## Sr4Ta3O10 (space group I4/mmm, No. 139)
r2SCAN results
reflection dip wavelength λ_dip: 450 nm
dip reflectance: 1 %

## CoMn2Fe3(PO4)6 (space group P1, No. 1)
r2SCAN+U results
me*: 8.40 m_0